Ir2RuNi2 in Immm was studied in r²SCAN + SOC, where its orbital moments (spins along a, Ni) equals 0.019 μB, its orbital moments (spins along a, Ru) equals -0.018 μB, its orbital moments (spins along a, Ir) equals 0.027 μB, its orbital moments (spins along b, Ni) equals 0.028 μB and its orbital moments (spins along b, Ir) equals 0.044 μB.
CdZn2Te3 in Cc was studied in r²SCAN+rVV10, where its rms displacement along one axis at 298 K (Cd) equals 0.139 Å, its rms displacement along one axis at 298 K (Zn) equals 0.129 Å and its rms displacement along one axis at 298 K (Te) equals 0.113 Å.
Ir-193 Moessbauer spectrometry of Cu3Ir2 in R-3m was studied in r2SCAN, where its quadrupole splitting (Ir) equals 0.69 mm/s, its field gradient Vzz (Ir) equals 4.48 ×10²¹ V/m² and its field gradient's asymmetry (Ir) equals 0.00.
Conduction electrons in β-CdP2 in P43212 was studied in HSE06 + SOC, where its Seebeck coefficient at 900 K (doping 1e+18 per cm³) equals -658 μV/K, its Seebeck coefficient at 900 K (doping 1e+19 per cm³) equals -460 μV/K, its Seebeck coefficient at 900 K (doping 1e+20 per cm³) equals -266 μV/K and its Seebeck coefficient at 900 K (doping 1e+21 per cm³) equals -112 μV/K.